Computed values

wurtzite GaSb (space group P63mc, no. 186); LAK; elastic constant C11: -82.33 GPa; elastic constant C12: 207.2 GPa; elastic constant C13: 9.92 GPa; elastic constant C33: 121.0 GPa; elastic constant C44: 21.35 GPa
Nb1 P1 Sr2 Te6 (space group P-3m1, no. 164); MACE-MPA-0 (machine-learned potential); elastic constant C11: 59.90 GPa; elastic constant C12: 36.69 GPa; elastic constant C13: 27.02 GPa; elastic constant C33: 44.97 GPa; elastic constant C44: -5.54 GPa
Co1 Ru1 Si4 (space group R-3m, no. 166); SevenNet-l3i5 (machine-learned potential); elastic constant C11: 169.7 GPa; elastic constant C12: 137.2 GPa; elastic constant C13: 149.1 GPa; elastic constant C33: 225.1 GPa; elastic constant C44: 56.54 GPa
Au3 Ga1 Mg3 Sb1 (space group R3m, no. 160); MACE-MPA-0 (machine-learned potential); elastic constant C11: 49.94 GPa; elastic constant C12: 91.79 GPa; elastic constant C13: 30.08 GPa; elastic constant C33: 66.29 GPa; elastic constant C44: -47.39 GPa
Pb3 S2 Se3 Te1 Zn3 (space group P31m, no. 157); PET-OMat-S (machine-learned potential) (remark: doubtful: the cell is unstable against strain in DFT); elastic constant C11: 52.82 GPa; elastic constant C12: 22.81 GPa; elastic constant C13: 18.65 GPa; elastic constant C33: 46.50 GPa; elastic constant C44: -8.50 GPa
Ge1 Ti1 (space group F-43m, no. 216); PET-OMat-S (machine-learned potential) (remark: doubtful: the cell is unstable against strain in DFT); elastic constant C11: 55.56 GPa; elastic constant C12: 61.91 GPa; elastic constant C44: -8.71 GPa
Ru3VO6 (space group R3); CHGNet 0.3.0 (machine-learned potential); elastic constant C11: 195.2 GPa; elastic constant C12: 210.2 GPa; elastic constant C13: 202.1 GPa; elastic constant C33: 328.6 GPa; elastic constant C44: 63.43 GPa
Bi1 O1 S2 Sc1 (space group P4/nmm, no. 129); PBE+D3(BJ) (remark: doubtful: the cell is unstable against strain in DFT); elastic constant C11: 148.2 GPa; elastic constant C12: 58.72 GPa; elastic constant C13: 45.25 GPa; elastic constant C33: 95.22 GPa; elastic constant C44: -7.84 GPa
C4 Si3 Zr1 (space group P3m1, no. 156); MACE-MPA-0 (machine-learned potential); elastic constant C11: 300.9 GPa; elastic constant C12: 116.5 GPa; elastic constant C13: 112.9 GPa; elastic constant C33: 393.9 GPa; elastic constant C44: -12.02 GPa
Al1 Nb1 O4 (space group P-4m2, no. 115); MACE-MPA-0 (machine-learned potential); elastic constant C11: 332.0 GPa; elastic constant C12: 256.9 GPa; elastic constant C13: 78.19 GPa; elastic constant C33: 265.2 GPa; elastic constant C44: -425.4 GPa
Cu1 Nb3 (space group Pm-3m, no. 221); PET-OMat-S (machine-learned potential); elastic constant C11: 100.9 GPa; elastic constant C12: 182.4 GPa; elastic constant C44: 42.22 GPa
Ag1 Rb1 Se1 (space group F-43m, no. 216); DFT (r2SCAN) (remark: doubtful: the cell is unstable against strain in DFT); elastic constant C11: 43.19 GPa; elastic constant C12: 18.99 GPa; elastic constant C44: -410.1 GPa
Mg1 Pb1 Se2 (space group R3m, no. 160); PET-MAD-S 1.6 (machine-learned potential) (remark: doubtful: the cell is unstable against strain in DFT); elastic constant C11: 46.64 GPa; elastic constant C12: 30.32 GPa; elastic constant C13: 22.75 GPa; elastic constant C33: 60.36 GPa; elastic constant C44: -44.56 GPa
Ga1 In1 Se3 (space group R3c, no. 161); SevenNet-0 (machine-learned potential); elastic constant C11: 47.19 GPa; elastic constant C12: 77.95 GPa; elastic constant C13: 14.77 GPa; elastic constant C33: 32.25 GPa; elastic constant C44: 0.22 GPa
TiTaC (space group R3m); MACE-MPA-0 (machine-learned potential); elastic constant C11: 366.2 GPa; elastic constant C12: 142.8 GPa; elastic constant C13: 97.50 GPa; elastic constant C33: 280.5 GPa; elastic constant C44: -10.71 GPa
As1 P1 S4 (space group I-4, no. 82); DFT-PBE (remark: doubtful: the cell is unstable against strain in DFT); elastic constant C11: -15.96 GPa; elastic constant C12: 42.74 GPa; elastic constant C13: 10.76 GPa; elastic constant C33: 18.59 GPa; elastic constant C44: -147.6 GPa
δ-TiH2; DFT-PBE (remark: doubtful: the cell is unstable against strain in DFT); elastic constant C11: 120.1 GPa; elastic constant C12: 150.9 GPa; elastic constant C44: -15.66 GPa
Ag1 In2 Sn1 (space group P-3m1, no. 164); SevenNet-0 (machine-learned potential) (remark: doubtful: it relaxed to a cell whose proportions differ from the given one's by over 8%); elastic constant C11: 41.72 GPa; elastic constant C12: 42.01 GPa; elastic constant C13: 40.54 GPa; elastic constant C33: 55.65 GPa; elastic constant C44: -2.26 GPa
rock salt CuCl; revPBE; elastic constant C11: 42.04 GPa; elastic constant C12: 50.71 GPa; elastic constant C44: 10.21 GPa
Au4 In2 Pd3 Sb3 (space group P3m1, no. 156); MACE-MPA-0 (machine-learned potential); elastic constant C11: 69.99 GPa; elastic constant C12: 72.67 GPa; elastic constant C13: 67.61 GPa; elastic constant C33: 91.62 GPa; elastic constant C44: -10.64 GPa
Ba1 F1 I1 (space group F-43m, no. 216), at 4 GPa; SevenNet-0+D3(BJ) (machine-learned potential); elastic constant C11: 62.00 GPa; elastic constant C12: 40.03 GPa; elastic constant C44: -102.9 GPa
Na2 O6 Pd1 (space group R-3, no. 148); PET-OMat-S (machine-learned potential); elastic constant C11: 60.03 GPa; elastic constant C12: 37.87 GPa; elastic constant C13: 47.48 GPa; elastic constant C33: 101.8 GPa; elastic constant C44: 6.28 GPa
Ag2 Pt1 (space group Fm-3m, no. 225); PET-OMAD-S (machine-learned potential); elastic constant C11: 115.3 GPa; elastic constant C12: 121.2 GPa; elastic constant C44: 1.50 GPa
Ag1 Mg1 Pb1 Zn1 (space group F-43m, no. 216); SevenNet-l3i5 (machine-learned potential); elastic constant C11: 46.28 GPa; elastic constant C12: 52.08 GPa; elastic constant C44: 1.63 GPa
N2 Sn1 Zn1 (space group R-3m, no. 166); DFT (LDA) (remark: doubtful: the cell is unstable against strain in DFT); elastic constant C11: 388.5 GPa; elastic constant C12: 118.2 GPa; elastic constant C13: 83.87 GPa; elastic constant C33: 355.4 GPa; elastic constant C44: 4.37 GPa
Ge1 O1 (space group P4/nmm, no. 129); optB86b-vdW (remark: doubtful: the cell is unstable against strain in DFT); elastic constant C11: 110.9 GPa; elastic constant C12: 125.3 GPa; elastic constant C13: 14.26 GPa; elastic constant C33: 49.03 GPa; elastic constant C44: 29.74 GPa
Pb3 Y1 (space group Pm-3m, no. 221); PET-OMat-S (machine-learned potential); elastic constant C11: 44.53 GPa; elastic constant C12: 47.93 GPa; elastic constant C44: 12.48 GPa
bcc Al; DFT-PBE (remark: doubtful: the cell is unstable against strain in DFT); elastic constant C11: 47.97 GPa; elastic constant C12: 79.77 GPa; elastic constant C44: 40.54 GPa
In5 Li6 Sn1 (space group P3m1, no. 156); SevenNet-0 (machine-learned potential); elastic constant C11: 41.59 GPa; elastic constant C12: 30.61 GPa; elastic constant C13: 26.86 GPa; elastic constant C33: 48.24 GPa; elastic constant C44: 1.53 GPa
Fe1 O3 Sc1 (space group R3m, no. 160); MACE-MPA-0 (machine-learned potential); elastic constant C11: 179.7 GPa; elastic constant C12: 71.10 GPa; elastic constant C13: 11.35 GPa; elastic constant C33: 153.4 GPa; elastic constant C44: -55.20 GPa
Ag1 Na3 O2 (space group R-3m, no. 166); DFT-PBEsol; elastic constant C11: 54.23 GPa; elastic constant C12: 33.59 GPa; elastic constant C13: 29.48 GPa; elastic constant C33: 42.46 GPa; elastic constant C44: 1.42 GPa
Ni3 Pd1 (space group Fm-3m, no. 225); DFT-PBEsol (remark: doubtful: the cell is unstable against strain in DFT); elastic constant C11: 160.0 GPa; elastic constant C12: 227.9 GPa; elastic constant C44: 129.2 GPa